Calculated properties

Calculations on a C atom (bonded to 3 H and C; 1.6 Å above the adsorbate-free surface's top heavy atom) of intact adsorbed C2H6 on Ru(0001) with a quarter monolayer of atomic oxygen adsorbed at hcp hollows in a (2×2) arrangement (coverage 0.99 per nm²) with r²SCAN+rVV10 yield a distance from C to its nearest bonded H neighbour of 1.09 Å, a distance from C to its farthest bonded H neighbor of 1.13 Å and a bonded C–C distance of 1.52 Å. Calculations on a C atom (in C6H10; bonded to 2 H and 2 C; one of 2 alike) of reacted 3-hexyne (inserted into a surface Si-O bond) on dried a-SiO₂ with strained, exposed Si atoms and 1.4 free OH groups per nm² (coverage 0.69 per nm²) with r²SCAN+rVV10 (remark: one small patch, and a learned potential made the glass; the surface is metastable, as it has a lower form; other products may be lower) yield a distance from C to its nearest bonded H neighbour of 1.08 Å, a distance from C to its farthest bonded H neighbor of 1.09 Å, a shortest C–C bond of 1.50 Å, a longest C–C bond of 1.53 Å and a height above the topmost non-hydrogen atom of the adsorbate-free surface of 0.5 Å. With r²SCAN+rVV10, we obtain for a C atom (bonded to 3 H and N; one of 2 alike) of intact adsorbed SiMe3(NMe2) on hydroxylated (1̄11) surface of monoclinic ZrO₂ with 4.5 bridging OH groups per nm² (coverage 0.75 per nm²) (remark: a bond of the surface opens) a distance from C to its nearest bonded H neighbour of 1.09 Å, a distance from C to its farthest bonded H neighbor of 1.10 Å, an internuclear distance of the carbon-nitrogen bond of 1.48 Å and a height above the topmost non-hydrogen atom of the adsorbate-free surface of 1.4 Å. Calculations on a C atom (in a molecule with no bond to the surface; bonded to 2 H and 2 C; one of 2 alike) of intact adsorbed Ru(EtCp)2 on a-InGaZnO₄ with OH coverage of 6.9 nm⁻² (coverage 0.86 per nm²) with r²SCAN+rVV10 (remark: one small patch, and a learned potential made the glass; the surface is metastable, as it has a lower form) yield a distance from C to its nearest bonded H neighbour of 1.09 Å, a distance from C to its farthest bonded H neighbor of 1.10 Å, a shortest C–C bond of 1.49 Å, a longest C–C bond of 1.53 Å and a height above the topmost non-hydrogen atom of the adsorbate-free surface of 3.0 Å. Calculations on a C atom (bonded to 2 H and 2 C; one of 2 alike) of intact adsorbed (benzene)(1,3-cyclohexadiene)ruthenium on clean RuAl(110) surface (coverage 1.00 per nm²) with r²SCAN+rVV10 (remark: partly dissociated, with a bond stretched by over 18%; at best metastable, as a reacted form is lower) yield a distance from C to its nearest bonded H neighbour of 1.09 Å, a distance from C to its farthest bonded H neighbor of 1.10 Å, a shortest C–C bond of 1.51 Å, a longest C–C bond of 1.54 Å and a height above the topmost non-hydrogen atom of the adsorbate-free surface of 4.7 Å. Calculations on a C atom (bonded to 2 H, N and C; one of 4 alike) of intact adsorbed Zr(NEtMe)4 on clean α-Al₂O₃(0001) (coverage 0.73 per nm²) with r²SCAN+rVV10 yield a distance from C to its nearest bonded H neighbour of 1.09 Å, a distance from C to its farthest bonded H neighbor of 1.10 Å, an internuclear distance of the carbon-nitrogen bond of 1.49 Å, a bonded C–C distance of 1.52 Å and a height above the topmost non-hydrogen atom of the adsorbate-free surface of 2.7 Å.